Simulation summary

Pt(111)-supported In5 cluster, before reaction with the surface | GGA-PBEsol (remark: the same calculation in r2SCAN+rVV10 missed its lab check; a larger cell may hold a lower, longer shape; the heaped form may be barely stable, or a saddle) | total energy difference, heaped or upright configuration minus flat-lying configuration 1.18 eV
CH3 adsorbed on Al-terminated γ-TiAl(110) precovered with 4.4 N(CH3)2 per nm², 1.37 nm² cell | optB88-vdW//rev-vdW-DF2 (remark: the same calculation in rev-vdW-DF2 missed its lab check on clean surfaces) | binding energy to the surface (negative if bound) -1.77 eV | adsorption energy difference from the bare surface (positive if weaker) 0.12 eV
F on O's site in amorphous In-Ga-Zn oxide (In:Ga:Zn = 3:1:1), at an O site originally bonded to Ga at 1.87 Å, In at 2.18 Å, In at 2.25 Å, In at 2.30 Å | r²SCAN (remark: a learned potential made the glass; not checked against measurements; one site in one model) | Fermi level, counted upwards from the conduction band minimum, at which the ion takes two electrons and parts into a neutral O vacancy and a distant ion (charge +1) 1.05 eV
4H-SiC, Cl–B complex (Cl_{C}–B_{Si}), 4H polytype, charge +1, spin 1/2, on the hexagonal site of C and the quasi-cubic site of Si, about C1 symmetry, nucleus: B with 3 C at 1.64 to 1.65 Å, part of the defect, 3.96 Å from the atom with the most spin | HSE (remark: in a test radical the isotropic part was over 25% off the all-electron value) | ¹¹B Fermi contact term A_iso 2.48 MHz | ¹¹B anisotropic hyperfine constant b (A∥ = a + 2b) 1.43 MHz
the reaction NiCp(NO)* → Ni(cyclo[CCHCHCHCH])(NO)* + H* on Al/Ni-terminated NiAl(110) precovered with 22.4 Ni per nm², 0.94 nm² cell | harmonic transition-state theory on rev-vdW-DF2 (remark: this method missed its lab check on clean surfaces' barriers; the surface itself rearranges; the layer rearranges into a higher form than its reference, and a lower one may exist; an adsorbed state may be short-lived; may be too fast, as any rise to the separated fragments isn't counted) | log10(k_f/s⁻¹) at 200 °C 4.8 | log10(k_f/s⁻¹) at 300 °C 6.3 | log10(k_f/s⁻¹) at 400 °C 7.3
In-centred dangling bond with As₂O₂ back-bonding near the In-terminated InAs(001)/Al2O3 interface, 1.0 Å into the InAs from interface 1, the upper cation-terminated (001) face of InAs against Al2O3, total charge 0, reaction: In• + H2O → In-OH + H | r2SCAN+rVV10 (remark: one path at one site in one model; the released atom ends up bonded, not free; the climb out of an intermediate well exceeds this barrier; more than one step, with one saddle converged; not checked against measurements) | reverse activation energy 0.04 eV
amorphous In-Ga-Zn oxide (In:Ga:Zn = 1:3:6), Ga atom (with a share of the trapped electrons; neighbours O at 1.89, 1.93 and 1.95 Å; nearest metal Zn at 2.55 Å; 2.29 Å from the defect) at interstitial H (charge -1; as a hydroxyl; nearest metals Ga at 2.3 Å, Zn at 2.3 Å, Zn at 2.6 Å, Zn at 2.7 Å and Zn at 2.8 Å) | LAK on r2SCAN geometries (remark: such values missed their lab check; a learned potential made the glass; metals trap two of the electrons, and in HSE06 such forms are almost never as stable as charge +1; the sign means little, as η is near 1) | ⁷¹Ga C_Q -21.4 MHz | electric field gradient asymmetry parameter 0.87
zinc-blende GaP in F-43m, Ta on Ga's site, net spin 0 μB at charge +2 and 1 μB at charge +1 | HISS (remark: such values missed their lab check) | emission bandwidth at 0 K for electron capture by a center of charge +2 0.16 eV
tetragonal ZrSiO4 in No. 141, substitutional Re on the Zr site (Re_{Zr}) | r²SCAN (remark: the spin is unsure) | no. of unpaired e⁻ (charge +3) 0.0 | no. of unpaired e⁻ (charge +2) 1 | no. of unpaired e⁻ (charge +1) 2 | no. of unpaired e⁻ (charge 0) 3 | no. of unpaired e⁻ (charge -1) 2 | no. of unpaired e⁻ (charge -2) 1
amorphous ternary oxide containing indium and gallium in a mole ratio of 1 to 1, Ga atom (neighbours O at 1.83, 1.83 and 1.86 Å; H at 1.56 Å; nearest metal Ga at 3.13 Å; 1.56 Å from the defect) at an O vacancy holding one H (charge +1; as H on metal; the missing O was bonded to 2 In and 2 Ga; nearest metals Ga at 1.6 Å, In at 2.2 Å, In at 2.3 Å, Ga at 2.6 Å and Ga at 3.6 Å) | r²SCAN (remark: not checked against measurements; a learned potential made the glass; without the cell's charged background, about 0.2 eV higher per unit of positive charge; with the core hole its sign may differ) | initial-state Ga 1s core-level binding energy shift relative to the Ga average in the defect-free film 0.21 eV | change in the atom's initial-state Ga 1s binding energy on introducing the defect 0.31 eV
YAG (Y3Al5O12) in No. 230, substitutional Nb on the Al site (Nb_{Al}), 16a site, CN = 6 (O), d_avg = 1.92 Å | HSE | emission FWHM at room temperature for hole capture in charge state +1 0.77 eV
amorphous oxide with a metal composition of In:Ga:Zn = 2:1:3, O atom (bonded to 3 In and 1 Zn; 3.17 Å from the defect) at an O vacancy holding two H (charge +2; as one H on metal and a hydroxyl; the missing O was bonded to 2 In and 2 Zn; nearest metals In at 2.1 Å, In at 2.2 Å, Zn at 2.6 Å, Zn at 3.1 Å and Zn at 3.2 Å) | r²SCAN (remark: not checked against measurements; a learned potential made the glass; without the cell's charged background, about 0.2 eV higher per unit of positive charge; with the core hole its sign may differ) | initial-state O 1s core-level binding energy shift relative to the O average in the defect-free film -0.01 eV | change in the atom's initial-state O 1s binding energy on introducing the defect 0.05 eV
H-terminated Si(001)-(2×1), reaction GaCH3(g) + H* → GaH(CH3)* (insertion in a surface bond) at a surface Ge atom next to Ge, periodic cell with a 2.36 nm² cross section | transition-state theory on HSE06-D3(BJ)//r2SCAN+rVV10 with a ωB97M-V cluster correction (remark: not checked against measurements) | decadic logarithm of the rate of passage over the barrier (s⁻¹ per empty site) starting from gas at 1 Torr and 400 °C -3.2 | decadic logarithm of the rate of passage over the barrier (s⁻¹ per empty site) starting from gas at 1 Torr and 600 °C -1.8 | decadic logarithm of the rate of passage over the barrier (s⁻¹ per empty site) starting from gas at 1 Torr and 800 °C -0.9 | decadic logarithm of the rate of passage over the barrier (s⁻¹ per empty site) starting from gas at 1 Torr and 1000 °C -0.3 | log10 of the rate constant (s⁻¹) for reaction from the adsorbed state at 400 °C 3.3 | log10 of the rate constant (s⁻¹) for reaction from the adsorbed state at 600 °C 5.3
ordered Hf0.5Zr0.5O2 in No. 7, N–N complex (N_{O}–N_{O}), polar o-phase, (001)-layered Hf/Zr superlattice, q = +1, spin-1/2, sites: O with 1 Hf + 2 Zr at 2.11 Å on average, and O with 1 Hf + 2 Zr at 2.11 Å on average, ~C1 local symmetry | PBEsol on HSE06 geometries | total spin-up minus spin-down population of the Hf atoms 0.05 electrons | total spin-up minus spin-down population of the N atoms 0.79 electrons | total spin-up minus spin-down population of the O atoms 0.11 electrons | total spin-up minus spin-down population of the Zr atoms 0.06 electrons
a shorted capacitor of polar (Pca21) Hf0.5Zr0.5O2 (001) between W(110) electrodes, 8 cation planes thick, ordered alloy, bcc W strained to fit the film, abrupt single-domain model, polarization counted from cubic fluorite, with Ti in place of the metal of the electrode's first plane at its top interface, at the bottom electrode | r2SCAN+rVV10 (remark: this method missed its lab check; a band edge is near the Fermi level in r2SCAN+rVV10, so carriers may spill into the film; electrons in the film probably pin an interface's barrier; includes any change in the interface's bonding) | Φ_n(P away from electrode) − Φ_n(P toward electrode) -0.69 eV
monoclinic InGaZnO4 in No. 10, N–Li complex (N_{O}–Li_{Zn}), cation-ordered model, O sublattice site surrounded by 2 Ga + 2 Zn at 2.03 Å on average, spin moment 0 μB at charge 0 and 1 μB at charge -1, higher-energy local minimum at charge 0 | DD-r2SCAN (remark: one charge is never the lowest (negative U); a lower electronic state was found; such barriers missed their lab check, and real ones can be far lower) | classical electron-capture energy barrier from the crossing of the configuration-coordinate curves, initial charge 0 1.60 eV | Marcus barrier for electron capture in charge state 0 2.28 eV | classical hole trapping barrier from configuration-coordinate potential energy curves, defect charge -1 before capture 0.01 eV | ΔE_b for h⁺ capture (Marcus), initial charge state -1 0.01 eV
wurtzite AlN, Zr–Sc complex (Zr_{Al}–Sc_{Al}), in the q = +1 charge state | r²SCAN (remark: such values missed their lab check, which had only other elements) | initial-state Al 2p BE shift vs. pristine bulk (one atom, 2.7 Å from defect center) 0.45 eV | initial-state Al 2p BE shift vs. pristine bulk (one atom, 2.8 Å from defect center) 0.46 eV | initial-state Al 2p BE shift vs. pristine bulk (one atom, 3.7 Å from defect center) 0.61 eV | initial-state Al 2p BE shift vs. pristine bulk (one atom, 4.1 Å from defect center) 0.24 eV | initial-state Al 2p BE shift vs. the perfect crystal (avg. of 2 atoms, 4.4 Å from defect center) 0.34 eV | initial-state Al 2p BE shift vs. pristine bulk (one atom, 6.1 Å from defect center) 0.57 eV
amorphous ternary oxide containing indium and zinc in a mole ratio of 2 to 1, O atom (bonded to 3 In and 1 Zn; 2.54 Å from the defect) at interstitial H (charge -1; as H on metal; nearest metals Zn at 2.0 Å, In at 2.0 Å, Zn at 2.0 Å, Zn at 2.3 Å and Zn at 3.1 Å) | HSE06 on r2SCAN geometries (remark: such values missed their lab check; a learned potential made the glass; it may ionize in a larger cell; usually not the lowest form at this charge) | ¹⁷O C_Q -2.96 MHz
β-Si3N4, C–B complex (C_{Si}–B_{Si}), total magnetization (μB): 1 for q = 0, 0 for q = -1, metastable minimum for q = -1 | HSE (remark: the pair isn't bound at some charges; such values missed their lab check) | emission bandwidth at 0 K for electron capture by a center of charge 0 0.66 eV | emission FWHM at 0 K for hole capture in charge state -1 0.60 eV
gaseous Hf(MeCp)2(OMe), name: methoxobis(methylcyclopentadienyl)hafnium | binary-encounter-Bethe (BEB) theory on G0W0 levels//ωB97X-D3(BJ) (remark: not checked against measurements) | total electron ionization (EI) cross-section maximum 41.4 Å² | electron energy at the ionization cross section maximum 70 eV
α-cristobalite SiO2(101) slab with 4.9 single Si–OH groups per square nanometer of surface, reaction O-SiH2(NHtBu)* + iPrOH → O-SiH2(OiPr)* + tBuNH2 (co-reactant's ligand exchange; following O-H* + SiH2(NHtBu)2 → O-SiH2(NHtBu)* + tBuNH2; the grafted Si is bonded to one O of the surface), periodic cell with a 1.63 nm² cross section | RPBE//r2SCAN+rVV10 (remark: r2SCAN+rVV10 missed its lab check on barriers; a higher saddle may lie on the way; the by-product is still bonded) | transition-state energy relative to the adsorbed products 0.24 eV
transition state for the gas-phase protolysis reaction Si(CH3)3(NH2) + NH3 → Si(CH3)2(NH2)2 + CH4, on the singlet surface | ωB97X-D3(BJ) | H-C distance (forming bond) 1.62 Å | Mayer bond order of the developing hydrogen–carbon bond 0.35
an adlayer of CN on Ir(100), 1.19 nm² cell | r2SCAN+rVV10//rev-vdW-DF2 | mean energy of formation per adspecies at a surface density of 0.8 nm⁻², relative to CH4(g), NH3(g) and H2(g) 1.71 eV | mean energy of formation per adspecies at a surface density of 3.4 nm⁻², relative to CH4(g), NH3(g) and H2(g) 1.73 eV | mean energy of formation per adspecies at a surface density of 5.0 nm⁻², relative to CH4(g), NH3(g) and H2(g) 1.86 eV | mean energy of formation per adspecies at a surface density of 6.7 nm⁻², relative to CH4(g), NH3(g) and H2(g) 2.03 eV | mean energy of formation per adspecies at a surface density of 7.6 nm⁻², relative to CH4(g), NH3(g) and H2(g) 2.23 eV | mean energy of formation per adspecies at a surface density of 8.4 nm⁻², relative to CH4(g), NH3(g) and H2(g) 2.38 eV
amorphous ternary oxide containing indium and zinc in a mole ratio of 1 to 2, Zn atom (neighbours O at 1.94, 2.04 and 2.05 Å; H at 1.61 Å; nearest metal Zn at 3.05 Å; 1.61 Å from the defect) at two interstitial H from a split H2 (charge 0; as one H on metal and a hydroxyl; the metals nearest to either H are Zn at 1.6 Å, Zn at 2.4 Å, Zn at 2.4 Å, Zn at 2.5 Å and In at 2.6 Å) | r²SCAN (remark: not checked against measurements; a learned potential made the glass; with the core hole its sign may differ) | initial-state Zn 1s core-level binding energy shift relative to the Zn average in the defect-free film 0.09 eV | change in the atom's initial-state Zn 1s binding energy on introducing the defect -0.14 eV